Computed values

Compound  Space group  Functional  Mean electron effective mass [electron masses]
Li2AgSb  F-43m  DFT (r2SCAN)  0.15